DFT results

Task: estimate the PBEsol result for Al incorporated on the Mn sublattice in orthorhombic Mg2MnO3 (space group Immm) (on 1 of 6 sublattice sites) (remark: doubtful: it relaxed to a cell whose proportions differ from the given one's by over 8%).
Answer: substitution energy -1.37 eV

Q: What does r²SCAN give for S incorporated on the Se sublattice (site 3 of 4) in monoclinic GeLi2Se4Zn (space group Pc) (on 1 of 16 sublattice sites)?
A: The substitution energy is -0.27 eV.